Computed values

Calculations on a Vac_Te^{0} center (site 1 of 4) in monoclinic CdHg5Se2Te4 in Cm (36-atom cell, from the pure elements) with DFT-PBEsol yield a ΔE_f of 1.47 eV.

Calculations on the (001) surface of monoclinic rubidium titanium selenide (RbTiSe2) in C2/c (11.0 Å film) with DFT-HSE06 yield a maximum site-projected spin moment of 0.895 μ_B.

Calculations on tetragonal Zr2AuAg intermetallic in P4mm with PET-OMAD-S (machine-learned potential) yield a ΔH_f of -0.36 eV atom⁻¹.

With DFT-HSE06, we obtain for a Re_Al center in 211 MAX phase Nb2AlC (1 in 8) (remark: doubtful) a substitutional energy of 2.14 eV.

Calculations on the monoclinic Sc4GeO8(100) surface in C2/m (10.1 Å film) with r2SCAN+D3(BJ) yield a calculated band gap E_g of 4.51 eV.

With DFT-HSE06, we obtain for a Sb_S center (site 1 of 3) in trigonal Pb5SnS3Se3 in P3m1 (1 in 9) (remark: doubtful) a total spin magnetic moment of the cell of 1 μ_B.

Calculations on a Sb_Po center in cubic Ra2CuPoO6 in Fm-3m (1 in 4) with BEEF-vdW yield a density of states within about 0.4 eV of the Fermi energy of 0.461 states/eV per atom.

With PET-OMat-S (machine-learned potential), we obtain for Hf substituting for Np in Np2Pt2In in P4/mbm (1 in 12) (remark: not the ground state) a substitutional energy of -0.81 eV.

With PET-OMAD-S (machine-learned potential), we obtain for a Vac_Hf^{0} center in rhombohedral Hf2Ti3Rh intermetallic in R-3m (24-atom cell, from the pure elements) a ΔE_f of 2.93 eV.

Calculations on a Sc_i^{0} center in tetragonal scandium aluminum germanide (ScAlGe) in P4/nmm (24-atom cell) with DFT-PBEsol yield a density of states within about 0.4 eV of the Fermi energy of 0.537 states/eV per atom.

With DFT-r2SCAN, we obtain for the (110) surface of Ta5WMo4 in P4/mmm (9.0 Å film) a work function φ of 4.70 eV.

Calculations on orthorhombic Ca2Nb4Ir3Pt intermetallic in Amm2 with PET-OMAD-S (machine-learned potential) yield a θ_D from elastic constants of 269.7 K.